r2SCAN gives the (10-11) surface of Th2Ru3Os3B2 in R-3m a surface formation energy of 2.49 J/m^2.

r2SCAN predicts that the (10-13) surface of ScMgIn in P3m1 has a surface formation energy of 1.09 J/m^2.

r2SCAN gives a Li5Nd4LuSe2S8(001) slab in P-1 (differently terminated) a surface formation energy of 0.76 J/m^2.

r2SCAN gives an YMgPt2(111) slab in Fm-3m a surface formation energy of 1.21 J/m^2.

r2SCAN predicts that the (121) surface of LaMgAl in Imma has a surface formation energy of 1.04 J/m^2.

r2SCAN predicts that a HfCu2Si2(114) slab in I4/mmm has a surface formation energy of 1.46 J/m^2.

r2SCAN gives an Y3InB(110) slab in Pm-3m a surface formation energy of 1.17 J/m^2.

r2SCAN gives a B2 TiZn(211) slab in Pm-3m a surface formation energy of 2.11 J/m^2.

r2SCAN gives the (101) surface of NbMo2Al in P42/mmc a surface formation energy of 2.73 J/m^2.

r2SCAN predicts that an Au3Cd(114) slab in I4/mmm has a surface formation energy of 0.83 J/m^2.

r2SCAN predicts that a B19 AuCd(100) slab in Pmma has a surface formation energy of 0.79 J/m^2.

r2SCAN gives the (331) surface of ScHfCu2 in Fm-3m a surface formation energy of 1.73 J/m^2.

r2SCAN gives a ThRu3B2(10-11) slab in P6/mmm a surface formation energy of 2.13 J/m^2.